Simulation summary

Within r2SCAN meta-GGA, monoclinic Bi3O5 (space group C2/m) is found to have a T_lum (film thickness 10 nm) of 85 %, a width of the energy range where the principal components of Re ε differ in sign of 0.99 eV and an absorptive part ε2 of the interband dielectric function averaged from 800 to 2500 nm of 0.10.

Within r2SCAN meta-GGA, tetragonal ZrWRh6 (space group P4/mmm) is found to have an unscreened Drude ħω_p of 5.44 eV, an energy of the lowest plasmon mode of 9.97 eV, a solar energy absorption of an opaque layer of 35 %, a T_lum (film thickness 10 nm) of 10 %, a width of the energy range where the principal components of Re ε differ in sign of 0.00 eV and an absorptive part ε2 of the interband dielectric function averaged from 800 to 2500 nm of 40.

orthorhombic HfTaIr (space group Pmmn) was studied in r2SCAN meta-GGA, where its formation energy equals -0.65 eV/atom.

K2InTiBr6 (space group P-1) was studied in r2SCAN+U+rVV10 shifted to the HSE06 gap, where its 589 nm refractive index along an indicatrix axis inclined at 18° to b equals 2.14, its RI at 589 nm (vibration direction 20° from a) equals 2.20 and its refractive index at 45° from [001] at a wavelength of 589 nm equals 2.20.

Within r2SCAN meta-GGA, orthorhombic La4AgAuN (space group Cmcm) is found to have a L* of 77, a CIE a* of 1, a CIELAB b* of 6 and a C* (CIELAB color) of 6.

monoclinic Au3Zn8 (space group C2/m) was studied in r2SCAN meta-GGA, where its mean Bader charge on gold atoms equals -0.90 e and its mean Bader charge on zinc atoms equals 0.34 e.

Rb3Dy3HfSe8 (space group R-3m) was studied in r2SCAN+rVV10, where its minimum hafnium–selenium bond distance d_min equals 2.71 Å, its minimum dysprosium–selenium bond distance d_min equals 2.84 Å and its minimum rubidium–selenium bond distance d_min equals 3.39 Å.

rhombohedral La3Sc2 (space group R-3m) was studied in r2SCAN meta-GGA, where its minimum lanthanum–scandium bond distance d_min equals 3.46 Å.

SrAu2Ga2Sn (space group P-3m1) was studied in r2SCAN meta-GGA, where its abs. cross section per particle volume (small sphere in water, 400–700 nm) equals 15 μm²/μm³ and its abs. cross section per particle volume (small sphere in water, 700–1350 nm) equals 2.4 μm²/μm³.

orthorhombic ZrPdCu2 (space group Cmcm) was studied in r2SCAN meta-GGA, where its 4d-projected local density of states at the Fermi level per eV per zirconium atom equals 0.81, its 4d-projected local density of states at the Fermi level per eV per palladium atom equals 0.14 and its 3d-projected local density of states at the Fermi level per eV per copper atom equals 0.094.

orthorhombic ordered Hf0.5Ti0.5Ge2 (space group Amm2) was studied in r2SCAN meta-GGA, where its density of states at the Fermi energy equals 0.27 per eV per atom.

orthorhombic KLiBaH4 (space group Cmcm) was studied in r2SCAN meta-GGA, where its splitting of the top two valence bands equals 0.63 eV.